Simulation summary

## SiMe3(NMe2) adsorbed on graphite(0001), 0.77 intact molecules per nm²
RPBE-D3//r2SCAN+rVV10 results
remark: not checked against measurements
adsorption energy (negative if bound): -0.57 eV